{"compound": "zinc ruthenium oxide Zn2Ru2O5", "space_group": "#12", "method": "r2SCAN", "maximum local moment m_max [μB]": 0.77, "magnetization [T]": 0.00, "energy of the lowest non-ferromagnetic order relative to the ferromagnetic state [meV per magnetic atom]": -6}
{"compound": "Al1 As1 Mn2 O3 Sr1", "space_group": "#107", "method": "r2SCAN", "maximum local moment m_max [μB]": 3.84, "magnetization [T]": 0.00, "energy of the lowest non-ferromagnetic order relative to the ferromagnetic state [meV per magnetic atom]": -247.2}
{"compound": "cobalt palladium hafnium oxide CoPd2HfO6", "space_group": "#2", "method": "r²SCAN+U", "maximum local moment m_max [μB]": 2.61, "magnetization [T]": 0.00, "energy of the lowest non-ferromagnetic order relative to the ferromagnetic state [meV per magnetic atom]": -4.4}
{"compound": "iron diantimonide (FeSb2)", "space_group": "#58", "method": "r2SCAN", "maximum local moment m_max [μB]": 2.03, "magnetization [T]": 0.00, "magnitude of the spin polarisation of the Fermi-level density of states [%]": 0.00, "energy of the lowest non-ferromagnetic order relative to the ferromagnetic state [meV per magnetic atom]": -12}
{"compound": "O6 Ru2 Si1", "space_group": "#4", "method": "r2SCAN", "maximum local moment m_max [μB]": 0.94, "magnetization [T]": 0.00, "magnitude of the spin polarisation of the Fermi-level density of states [%]": 0.00}
{"compound": "gallium molybdenum oxide Ga3MoO6", "space_group": "#164", "method": "r²SCAN+rVV10", "maximum local moment m_max [μB]": 1.61, "magnetization [T]": 0.00, "energy of the lowest non-ferromagnetic order relative to the ferromagnetic state [meV per magnetic atom]": -208}
{"compound": "Cr2 Rb2 S1 Se2", "space_group": "#12", "method": "r²SCAN+rVV10", "maximum local moment m_max [μB]": 3.30, "magnetization [T]": 0.00, "energy of the lowest non-ferromagnetic order relative to the ferromagnetic state [meV per magnetic atom]": -101.9}
{"compound": "chromium manganese hydride Cr2Mn3H5", "space_group": "#139", "method": "r2SCAN", "maximum local moment m_max [μB]": 2.45, "magnetization [T]": 0.00, "magnitude of the spin polarisation of the Fermi-level density of states [%]": 0.00}